Relaxed structures from a DFT study of Ag on Si's site in SiC (F-43m)

They can include metastable forms and reference structures, such as a clean host or a free molecule. Learned potentials proposed many of the starting structures, and made any amorphous part.

A periodic cell (AgC128Si127, net moment 3 μB), relaxed in DD-r2SCAN (15.3% exact exchange):
256
Lattice="-8.6887 8.6887 8.6887 8.6887 -8.6887 8.6887 8.6887 8.6887 -8.6887" pbc="T T T"
C 7.454 7.455 -7.454
Si 8.693 6.49 -6.489
Si 6.489 8.694 -6.489
C 7.598 5.407 -5.407
C 5.406 7.599 -5.407
Si 4.343 4.344 -4.343
Si 8.689 4.333 -4.332
Si 6.512 6.513 -4.338
Si 4.332 8.69 -4.332
C 3.257 3.259 -3.258
C 7.602 3.251 -3.251
C 11.942 3.261 -3.26
C 5.427 5.428 -3.254
C 9.774 5.429 -3.256
C 3.25 7.603 -3.251
C 7.601 7.602 -3.258
C 5.428 9.775 -3.256
C 3.259 11.943 -3.26
Si 4.347 2.174 -2.174
Si 8.688 2.168 -2.168
Si 13.026 2.176 -2.175
Si 2.173 4.348 -2.174
Si 6.517 4.343 -2.17
Si 10.858 4.345 -2.17
Si 4.342 6.518 -2.17
Si 8.688 6.517 -2.172
Si 2.167 8.689 -2.168
Si 6.516 8.689 -2.172
Si 4.344 10.86 -2.17
Si 2.175 13.027 -2.175
C 3.261 1.088 -1.088
C 7.601 1.084 -1.084
C 11.946 1.086 -1.086
C 1.087 3.262 -1.088
C 5.431 3.26 -1.086
C 9.774 3.257 -1.085
C 3.258 5.433 -1.086
C 7.602 5.431 -1.086
C 1.083 7.602 -1.084
C 5.43 7.604 -1.086
C 3.256 9.775 -1.085
C 1.085 11.948 -1.086
Ag -0.001 0 0
Si 4.343 0 0
Si 8.687 0 0.001
Si 13.032 0 0.001
Si 2.197 2.199 -0.005
Si 6.515 2.172 0.001
Si 10.86 2.172 0.001
Si -0.001 4.344 0.001
Si 8.687 4.344 0.001
Si 4.355 4.356 -0.001
Si 2.171 6.516 0.001
Si 6.519 6.52 0
Si -0.001 8.689 0
Si 4.343 8.689 0.001
Si 2.171 10.861 0
Si -0.001 13.033 0
C 3.261 -1.088 1.089
C 7.601 -1.084 1.085
C 11.946 -1.086 1.087
C 5.429 1.086 1.087
C 9.774 1.084 1.085
C 14.114 1.088 1.089
C -1.09 3.262 1.089
C 3.28 3.281 1.09
C 7.601 3.257 1.086
C 11.944 3.26 1.087
C 1.085 5.43 1.087
C 5.436 5.437 1.086
C 9.773 5.431 1.087
C -1.086 7.602 1.085
C 3.256 7.602 1.086
C 7.603 7.604 1.087
C 1.083 9.775 1.085
C 5.43 9.774 1.087
C -1.088 11.948 1.087
C 3.258 11.945 1.087
C 1.087 14.115 1.089
C 1.233 1.234 1.234
Si 4.347 -2.174 2.175
Si 8.688 -2.168 2.169
Si 13.026 -2.176 2.176
Si 2.198 -0.005 2.199
Si 6.515 0 2.172
Si 10.86 0 2.172
Si -0.006 2.199 2.199
Si 4.349 2.176 2.176
Si 8.687 2.168 2.169
Si 13.028 2.174 2.175
Si -2.176 4.348 2.175
Si 2.174 4.35 2.176
Si 6.517 4.345 2.171
Si 10.858 4.343 2.171
Si -0.001 6.516 2.172
Si 4.344 6.518 2.171
Si 8.687 6.517 2.173
Si -2.17 8.689 2.169
Si 2.167 8.688 2.169
Si 6.516 8.689 2.173
Si -0.001 10.861 2.172
Si 4.342 10.859 2.171
Si -2.177 13.027 2.176
Si 2.173 13.029 2.175
C 3.258 -3.259 3.259
C 7.602 -3.251 3.252
C 11.942 -3.261 3.261
C 1.087 -1.088 3.263
C 5.431 -1.086 3.26
C 9.774 -1.085 3.258
C -1.09 1.088 3.263
C 3.28 1.09 3.282
C 7.601 1.085 3.258
C 11.944 1.086 3.26
C -3.26 3.259 3.259
C 1.088 3.281 3.282
C 5.433 3.261 3.261
C 9.773 3.251 3.252
C -1.087 5.433 3.26
C 3.259 5.434 3.261
C 7.601 5.429 3.257
C -3.252 7.603 3.252
C 1.084 7.602 3.258
C 5.428 7.602 3.257
C -1.086 9.775 3.258
C 3.25 9.774 3.252
C -3.262 11.943 3.261
C 1.085 11.945 3.26
Si 4.343 -4.344 4.344
Si 8.689 -4.333 4.333
Si 2.173 -2.174 4.349
Si 6.517 -2.171 4.344
Si 10.858 -2.171 4.346
Si -0.001 0 4.345
Si 8.687 0 4.345
Si -2.176 2.174 4.349
Si 6.517 2.171 4.346
Si 10.858 2.171 4.344
Si -4.345 4.344 4.344
Si 4.344 4.345 4.345
Si 8.686 4.333 4.333
Si -2.172 6.518 4.344
Si 2.17 6.518 4.346
Si 6.513 6.514 4.341
Si -4.334 8.69 4.333
Si -0.001 8.689 4.345
Si 4.331 8.688 4.333
Si -2.172 10.86 4.346
Si 2.17 10.859 4.344
Si 4.355 -0.001 4.356
Si 2.175 2.176 4.35
Si -0.002 4.356 4.356
C 7.598 -5.407 5.408
C 5.427 -3.254 5.429
C 9.774 -3.256 5.43
C 3.258 -1.086 5.433
C 7.602 -1.086 5.432
C 1.085 1.086 5.43
C 5.436 1.086 5.438
C 9.773 1.086 5.432
C -1.087 3.26 5.433
C 3.259 3.261 5.435
C 7.601 3.256 5.43
C -3.255 5.428 5.429
C 1.084 5.437 5.438
C 5.429 5.43 5.431
C 9.777 5.407 5.408
C -5.408 7.599 5.408
C -1.088 7.604 5.432
C 3.255 7.602 5.43
C 7.599 7.6 5.427
C -3.257 9.775 5.43
C 1.085 9.774 5.432
C 5.406 9.778 5.408
Si 8.693 -6.49 6.49
Si 6.512 -4.339 6.513
Si 4.342 -2.171 6.518
Si 8.687 -2.173 6.517
Si 2.171 0 6.517
Si 6.519 0 6.521
Si -0.001 2.172 6.517
Si 4.344 2.171 6.518
Si 8.687 2.172 6.517
Si -2.172 4.343 6.518
Si 2.17 4.345 6.518
Si 6.513 4.34 6.515
Si -4.34 6.513 6.513
Si -0.002 6.52 6.521
Si 4.339 6.514 6.515
Si 8.682 6.49 6.49
Si -6.491 8.694 6.49
Si -2.174 8.689 6.517
Si 2.171 8.689 6.517
Si 6.489 8.683 6.491
C 7.454 -7.455 7.455
C -7.456 7.455 7.455
C 5.406 -5.407 7.6
C 3.25 -3.251 7.604
C 7.601 -3.259 7.603
C 1.083 -1.084 7.603
C 5.43 -1.086 7.604
C -1.085 1.084 7.603
C 3.256 1.085 7.603
C 7.603 1.087 7.605
C -3.252 3.251 7.604
C 1.084 3.258 7.603
C 5.428 3.256 7.603
C -5.408 5.407 7.6
C -1.087 5.431 7.604
C 3.255 5.429 7.603
C 7.599 5.426 7.601
C -3.26 7.602 7.603
C 1.085 7.604 7.605
C 5.425 7.6 7.601
Si 6.489 -6.49 8.694
Si 4.332 -4.333 8.69
Si 2.167 -2.168 8.69
Si 6.516 -2.173 8.689
Si -0.001 0 8.689
Si 4.343 0 8.689
Si -2.17 2.168 8.69
Si 2.167 2.168 8.689
Si 6.516 2.172 8.689
Si -4.334 4.333 8.69
Si -0.001 4.344 8.689
Si 4.332 4.333 8.688
Si -6.491 6.49 8.694
Si -2.174 6.517 8.689
Si 2.171 6.517 8.689
Si 6.489 6.49 8.684
C 5.428 -3.256 9.775
C 3.256 -1.085 9.775
C 1.083 1.084 9.776
C 5.43 1.086 9.774
C -1.086 3.258 9.775
C 3.25 3.251 9.775
C -3.257 5.429 9.775
C 1.085 5.431 9.774
C 5.406 5.407 9.779
Si 4.344 -2.171 10.86
Si 2.171 0 10.862
Si -0.001 2.172 10.862
Si 4.342 2.171 10.86
Si -2.172 4.345 10.86
Si 2.17 4.343 10.86
C 3.259 -3.261 11.943
C 1.085 -1.086 11.948
C -1.088 1.086 11.948
C 3.258 1.086 11.945
C -3.262 3.261 11.943
C 1.085 3.26 11.945
Si 2.175 -2.176 13.028
Si -0.001 0 13.033
Si -2.177 2.176 13.028
Si 2.173 2.174 13.029
C 1.087 1.088 14.116

A periodic cell (AgC128Si127, charge -1, net moment 2 μB), relaxed in DD-r2SCAN (15.3% exact exchange):
256
Lattice="-8.6887 8.6887 8.6887 8.6887 -8.6887 8.6887 8.6887 8.6887 -8.6887" pbc="T T T"
C 7.444 7.445 -7.442
Si 8.653 6.501 -6.5
Si 6.5 8.654 -6.5
C 7.599 5.393 -5.392
C 5.392 7.6 -5.392
C 9.77 7.598 -5.429
C 7.597 9.771 -5.429
Si 8.686 8.687 -4.351
Si 4.342 4.343 -4.342
Si 8.684 4.33 -4.33
Si 6.508 6.51 -4.342
Si 10.854 6.517 -4.347
Si 4.329 8.685 -4.33
Si 6.516 10.856 -4.347
C 3.258 3.259 -3.258
C 11.943 3.26 -3.26
C 5.425 5.426 -3.25
C 9.774 5.428 -3.255
C 7.6 7.601 -3.259
C 5.427 9.775 -3.255
C 3.259 11.944 -3.26
C 7.603 3.245 -3.245
C 3.244 7.604 -3.245
Si 4.347 2.174 -2.173
Si 8.688 2.166 -2.166
Si 13.03 2.174 -2.174
Si 2.173 4.348 -2.174
Si 6.516 4.342 -2.17
Si 10.859 4.346 -2.171
Si 4.341 6.518 -2.17
Si 8.687 6.517 -2.175
Si 2.165 8.689 -2.166
Si 6.516 8.688 -2.175
Si 4.345 10.86 -2.172
Si 2.173 13.031 -2.174
C 3.266 1.092 -1.092
C 7.601 1.083 -1.082
C 11.947 1.086 -1.085
C 1.091 3.268 -1.092
C 5.433 3.26 -1.085
C 9.775 3.257 -1.084
C 3.259 5.434 -1.085
C 7.603 5.431 -1.086
C 1.081 7.602 -1.082
C 5.43 7.604 -1.086
C 3.256 9.776 -1.084
C 1.085 11.948 -1.085
Si 4.339 0.002 -0.001
Si 8.688 0 0.001
Si 13.039 -0.002 0.002
Ag 17.355 -0.021 0.02
Si 2.193 2.195 -0.006
Si 6.514 2.172 0.001
Si 10.863 2.171 0.001
Si 15.191 2.184 0
Si 0.001 4.34 -0.001
Si 8.688 4.344 0
Si 4.356 4.357 0
Si 2.171 6.515 0.001
Si 6.52 6.521 0
Si -0.002 8.689 0.001
Si 4.343 8.689 0
Si 8.687 8.688 0
Si 2.17 10.864 0.001
Si -0.003 13.041 0.002
Si 4.35 13.025 0
Si 2.183 15.192 0
C 3.26 -1.087 1.087
C 7.601 -1.084 1.084
C 11.947 -1.087 1.088
C 5.428 1.087 1.087
C 9.775 1.084 1.085
C 14.118 1.082 1.091
C -1.088 3.261 1.087
C 3.286 3.287 1.085
C 7.601 3.258 1.086
C 11.946 3.258 1.087
C 1.086 5.43 1.087
C 5.439 5.44 1.086
C 9.773 5.431 1.087
C -1.085 7.602 1.084
C 3.257 7.603 1.086
C 7.604 7.605 1.087
C 1.083 9.776 1.085
C 5.43 9.774 1.087
C -1.089 11.948 1.088
C 3.257 11.947 1.087
C 1.081 14.119 1.091
C 1.238 1.24 1.212
Si 4.342 -2.172 2.172
Si 8.688 -2.167 2.168
Si 13.03 -2.179 2.18
Si 2.183 -0.001 2.187
Si 6.513 0.001 2.172
Si 10.863 -0.001 2.172
Si -0.002 2.184 2.187
Si 4.345 2.178 2.173
Si 8.688 2.169 2.169
Si 13.035 2.167 2.171
Si -2.173 4.343 2.172
Si 2.176 4.346 2.173
Si 6.517 4.347 2.172
Si 10.861 4.342 2.172
Si 0 6.515 2.172
Si 4.346 6.518 2.172
Si 8.688 6.517 2.174
Si -2.168 8.689 2.168
Si 2.168 8.689 2.169
Si 6.516 8.69 2.174
Si -0.002 10.864 2.172
Si 4.341 10.862 2.172
Si -2.18 13.031 2.18
Si 2.166 13.036 2.171
C 7.602 -3.248 3.248
C -3.249 7.603 3.248
C 3.256 -3.258 3.258
C 11.938 -3.262 3.263
C 5.43 -1.086 3.259
C 9.774 -1.084 3.258
C 3.277 1.089 3.278
C 7.601 1.086 3.258
C 11.943 1.086 3.261
C -3.259 3.257 3.258
C 1.087 3.278 3.278
C 5.433 3.261 3.261
C 9.773 3.252 3.252
C -1.087 5.431 3.259
C 3.26 5.434 3.261
C 7.602 5.43 3.258
C 1.085 7.602 3.258
C 5.429 7.603 3.258
C -1.085 9.775 3.258
C 3.251 9.774 3.252
C -3.264 11.939 3.263
C 1.085 11.944 3.261
Si 4.341 -4.342 4.343
Si 8.688 -4.331 4.331
Si 6.515 -2.17 4.342
Si 10.858 -2.171 4.347
Si 8.688 0.001 4.345
Si 2.173 2.174 4.347
Si 6.516 2.173 4.347
Si 10.86 2.171 4.343
Si -4.343 4.342 4.343
Si 4.345 4.346 4.347
Si 8.688 4.336 4.337
Si -2.172 6.517 4.342
Si 2.172 6.518 4.347
Si 6.516 6.517 4.346
Si -4.332 8.689 4.331
Si -0.001 8.689 4.345
Si 4.335 8.689 4.337
Si -2.172 10.86 4.347
Si 2.17 10.861 4.343
Si 4.351 0 4.353
Si -0.001 4.352 4.353
C 7.603 -5.401 5.401
C 5.427 -3.254 5.428
C 9.773 -3.254 5.429
C 3.257 -1.087 5.431
C 7.602 -1.086 5.431
C 1.085 1.086 5.43
C 5.435 1.085 5.437
C 9.772 1.087 5.432
C -1.088 3.258 5.431
C 3.259 3.26 5.434
C 7.601 3.258 5.431
C -3.255 5.428 5.428
C 1.084 5.436 5.437
C 5.43 5.431 5.432
C 9.776 5.411 5.411
C -5.402 7.605 5.401
C -1.087 7.603 5.431
C 3.257 7.602 5.431
C 7.601 7.602 5.428
C -3.255 9.774 5.429
C 1.086 9.773 5.432
C 5.41 9.777 5.411
Si 8.693 -6.493 6.493
Si 6.515 -4.343 6.511
Si 4.341 -2.171 6.516
Si 8.687 -2.174 6.517
Si 2.17 0 6.514
Si 6.518 0 6.52
Si -0.001 2.171 6.514
Si 4.345 2.172 6.518
Si 8.687 2.175 6.518
Si -2.172 4.342 6.516
Si 2.171 4.346 6.518
Si 6.517 4.348 6.522
Si -4.344 6.516 6.511
Si -0.001 6.52 6.52
Si 4.347 6.518 6.522
Si 8.688 6.503 6.504
Si -6.495 8.694 6.493
Si -2.175 8.688 6.517
Si 2.174 8.689 6.518
Si 6.502 8.689 6.504
C 7.478 -7.448 7.448
C -7.45 7.479 7.448
C 5.41 -5.411 7.6
C 3.251 -3.252 7.604
C 7.601 -3.259 7.602
C 1.083 -1.085 7.602
C 5.43 -1.087 7.603
C -1.086 1.084 7.602
C 3.256 1.084 7.602
C 7.603 1.087 7.605
C -3.253 3.253 7.604
C 1.083 3.257 7.602
C 5.427 3.256 7.603
C -5.412 5.411 7.6
C -1.088 5.431 7.603
C 3.255 5.428 7.603
C 7.598 5.431 7.607
C -3.26 7.602 7.602
C 1.086 7.604 7.605
C 5.43 7.599 7.607
Si 4.335 -4.337 8.689
Si 2.168 -2.169 8.689
Si 6.516 -2.174 8.688
Si 4.343 0 8.689
Si -2.17 2.169 8.689
Si 2.165 2.167 8.689
Si 6.516 2.176 8.69
Si -0.001 4.345 8.689
Si 4.33 4.331 8.693
Si -2.175 6.517 8.688
Si 2.175 6.517 8.69
Si 6.501 6.502 8.724
C 5.429 -3.257 9.775
C 3.257 -1.086 9.775
C 1.081 1.083 9.775
C 5.43 1.086 9.773
C 3.245 3.246 9.774
C -1.087 3.258 9.775
C -3.258 5.43 9.775
C 1.085 5.432 9.773
C 5.392 5.394 9.778
Si 4.346 -2.172 10.86
Si 2.171 0 10.863
Si -0.002 2.172 10.863
Si 4.341 2.171 10.86
Si -2.173 4.347 10.86
Si 2.17 4.342 10.86
C 3.26 -3.261 11.943
C 1.086 -1.087 11.948
C -1.088 1.087 11.948
C 3.26 1.086 11.943
C -3.262 3.261 11.943
C 1.085 3.261 11.943
Si 2.177 -2.173 13.032
Si 0.001 0.002 13.037
Si -2.174 2.178 13.032
Si 2.173 2.174 13.029
C 1.091 1.092 14.109

A periodic cell (AgC128Si127, charge +1, net moment 2 μB), relaxed in r2SCAN:
256
Lattice="-8.7134 8.7134 8.7134 8.7134 -8.7134 8.7134 8.7134 8.7134 -8.7134" pbc="T T T"
Si 8.721 6.501 -6.499
Si 6.508 8.722 -6.509
C 7.619 5.42 -5.42
C 5.428 7.615 -5.429
Si 4.356 4.358 -4.357
Si 8.716 4.342 -4.342
Si 6.533 6.529 -4.347
Si 4.346 8.717 -4.346
C 3.268 3.269 -3.268
C 7.624 3.26 -3.26
C 11.976 3.269 -3.269
C 5.443 5.444 -3.263
C 9.802 5.444 -3.264
C 3.263 7.624 -3.263
C 7.623 7.624 -3.268
C 5.444 9.803 -3.266
C 3.267 11.98 -3.268
Si 4.365 2.187 -2.183
Si 8.714 2.174 -2.174
Si 2.182 4.365 -2.183
Si 6.537 4.357 -2.177
Si 10.89 4.356 -2.176
Si 4.356 6.537 -2.177
Si 8.713 6.535 -2.177
Si 2.175 8.714 -2.175
Si 6.534 8.714 -2.177
Si 4.355 10.891 -2.175
Si 2.177 13.063 -2.177
C 3.275 1.096 -1.089
C 7.623 1.088 -1.087
C 11.98 1.089 -1.089
C 1.091 3.273 -1.092
C 5.449 3.27 -1.089
C 9.802 3.267 -1.087
C 3.268 5.449 -1.089
C 7.625 5.447 -1.089
C 1.087 7.624 -1.088
C 5.446 7.626 -1.089
C 3.266 9.803 -1.088
C 1.087 11.981 -1.088
Ag -0.009 0.007 0.008
Si 4.362 0.001 0.002
Si 8.712 0 0.001
Si 2.211 2.214 -0.009
Si 6.536 2.179 0
Si 10.89 2.178 0.001
Si 0 4.361 -0.001
Si 4.37 4.371 -0.003
Si 8.713 4.357 0
Si 2.178 6.536 0
Si 6.538 6.539 -0.001
Si -0.001 8.714 0.001
Si 4.356 8.713 0
Si 2.177 10.89 0.001
Si -0.002 13.064 0.002
C 3.275 -1.09 1.096
C 7.623 -1.087 1.088
C 11.98 -1.089 1.09
C 5.445 1.09 1.091
C 9.803 1.089 1.089
C 14.157 1.089 1.09
C -1.09 3.269 1.09
C 3.292 3.293 1.094
C 7.623 3.267 1.089
C 11.979 3.269 1.091
C 1.088 5.445 1.09
C 9.801 5.447 1.09
C 5.452 5.453 1.089
C -1.09 7.623 1.089
C 3.265 7.624 1.088
C 7.625 7.626 1.09
C 1.086 9.803 1.088
C 5.445 9.802 1.089
C -1.091 11.981 1.091
C 3.267 11.979 1.09
C 1.089 14.151 1.096
C 1.251 1.226 1.226
C -1.228 16.175 1.227
Si 4.365 -2.183 2.187
Si 8.714 -2.174 2.175
Si 2.211 -0.01 2.215
Si 6.536 0 2.179
Si 10.89 0 2.179
Si -0.01 2.204 2.204
Si 4.364 2.182 2.183
Si 8.71 2.176 2.176
Si 13.063 2.182 2.182
Si -2.183 4.362 2.182
Si 2.183 4.365 2.18
Si 6.535 4.357 2.176
Si 10.888 4.357 2.178
Si -0.001 6.536 2.179
Si 4.356 6.536 2.175
Si 8.711 6.535 2.177
Si -2.177 8.716 2.176
Si 2.173 8.712 2.175
Si 6.533 8.713 2.177
Si -0.001 10.89 2.179
Si 4.355 10.889 2.178
Si -2.184 13.062 2.183
Si 2.182 13.061 2.187
C 3.268 -3.269 3.269
C 7.624 -3.26 3.261
C 11.976 -3.27 3.27
C 1.091 -1.092 3.273
C 5.449 -1.089 3.271
C 9.802 -1.088 3.267
C -1.09 1.089 3.269
C 3.292 1.094 3.293
C 7.623 1.089 3.268
C 11.979 1.09 3.269
C -3.269 3.268 3.269
C 1.097 3.284 3.284
C 5.449 3.27 3.27
C 9.802 3.265 3.266
C -1.091 5.447 3.269
C 3.269 5.45 3.27
C 7.622 5.446 3.266
C -3.266 7.624 3.266
C 1.087 7.624 3.267
C 5.442 7.624 3.264
C -1.09 9.802 3.268
C 3.259 9.802 3.26
C -3.271 11.976 3.27
C 1.088 11.977 3.271
Si 8.716 -4.342 4.343
Si 8.703 4.347 4.347
Si 6.526 6.53 4.348
Si -4.348 8.723 4.347
Si 4.341 8.71 4.343
Si 4.356 -4.357 4.358
Si 2.182 -2.183 4.365
Si 6.537 -2.177 4.357
Si 10.89 -2.176 4.357
Si 0 -0.002 4.361
Si 4.37 -0.004 4.372
Si 8.712 0 4.357
Si -2.183 2.182 4.363
Si 2.183 2.179 4.366
Si 6.535 2.176 4.358
Si 10.888 2.177 4.358
Si -4.359 4.358 4.358
Si -0.005 4.366 4.367
Si 4.354 4.356 4.356
Si -2.178 6.538 4.358
Si 2.175 6.536 4.357
Si -0.001 8.713 4.357
Si -2.177 10.891 4.358
Si 2.176 10.888 4.357
C 7.619 -5.42 5.421
C 5.443 -3.264 5.444
C 9.802 -3.264 5.444
C 3.268 -1.09 5.449
C 7.625 -1.089 5.447
C 1.088 1.089 5.446
C 9.801 1.09 5.447
C -1.091 3.268 5.447
C 7.622 3.265 5.446
C -3.268 5.445 5.446
C 1.088 5.449 5.45
C 5.443 5.445 5.445
C 9.807 5.433 5.434
C -5.434 7.619 5.433
C -1.091 7.625 5.447
C 3.263 7.623 5.444
C 7.617 7.624 5.438
C -3.266 9.803 5.446
C 1.088 9.801 5.447
C 5.419 9.807 5.421
C 5.452 1.089 5.454
C 3.269 3.269 5.45
Si 8.721 -6.499 6.502
Si 6.533 -4.348 6.53
Si 4.356 -2.178 6.538
Si 8.713 -2.177 6.535
Si 2.178 -0.001 6.537
Si 6.538 -0.001 6.54
Si -0.001 2.178 6.536
Si 4.356 2.175 6.537
Si 8.711 2.176 6.536
Si 6.526 4.347 6.531
Si -2.178 4.357 6.538
Si 2.175 4.356 6.536
Si -4.35 6.536 6.536
Si -0.002 6.538 6.538
Si 4.347 6.53 6.531
Si 8.679 6.509 6.51
Si -6.51 8.746 6.509
Si -2.177 8.714 6.536
Si 2.176 8.713 6.535
Si 6.498 8.704 6.502
Si 4.347 10.893 6.53
C -7.495 7.494 7.495
C 5.428 -5.429 7.616
C 3.263 -3.264 7.625
C 7.623 -3.268 7.625
C 1.087 -1.088 7.624
C 5.446 -1.09 7.626
C -1.09 1.089 7.624
C 3.265 1.088 7.625
C 7.625 1.09 7.627
C -3.266 3.265 7.624
C 1.087 3.267 7.624
C 5.442 3.264 7.625
C -5.434 5.433 7.619
C -1.091 5.446 7.625
C 3.263 5.444 7.624
C 7.617 5.438 7.624
C -3.269 7.625 7.625
C 1.089 7.625 7.626
C 5.439 7.621 7.622
Si 6.508 -6.509 8.723
Si 4.346 -4.347 8.718
Si 2.175 -2.176 8.715
Si 6.534 -2.178 8.714
Si -0.001 0 8.714
Si 4.356 0 8.713
Si -2.177 2.176 8.716
Si 2.173 2.174 8.712
Si 6.533 2.177 8.714
Si -4.348 4.347 8.723
Si 4.341 4.342 8.71
Si -0.001 4.357 8.714
Si -6.51 6.509 8.747
Si -2.177 6.535 8.715
Si 2.176 6.535 8.713
Si 6.498 6.501 8.705
Si 4.351 8.712 8.712
C 5.444 -3.266 9.804
C 3.266 -1.089 9.803
C 1.086 1.088 9.803
C 5.445 1.089 9.803
C -1.09 3.267 9.803
C 3.259 3.26 9.803
C -3.266 5.445 9.804
C 1.088 5.447 9.802
C 5.419 5.42 9.808
Si 4.355 -2.176 10.891
Si 2.177 0.001 10.89
Si -0.001 2.179 10.891
Si 4.355 2.178 10.889
Si -2.177 4.357 10.892
Si 2.176 4.357 10.889
Si 4.347 6.529 10.893
C 3.267 -3.268 11.98
C 1.087 -1.088 11.982
C -1.091 1.09 11.981
C 3.267 1.09 11.979
C -3.271 3.27 11.977
C 1.088 3.27 11.978
Si 2.177 -2.178 13.063
Si -0.002 0.001 13.065
Si -2.184 2.182 13.062
Si 2.182 2.186 13.061
C 1.089 1.096 14.152
C -1.228 1.226 16.175
